Calculated properties

Crystal & Symmetry & System & Method & Remark & N(E) within ~0.4 eV of EF [states/eV per atom] & Energy relative to the unstrained structure [meV atom⁻¹] & Uniaxial stress (tension positive) [GPa] \\
\hline
WMo2TiSe8 & P3m1, no. 156 & +2.4% [11-20] uniaxial strain & GFN1-xTB (tight binding) & doubtful: it relaxed to a cell whose proportions differ from the given one's by over 8% & 0.342 & 4.047 & 2.669 \\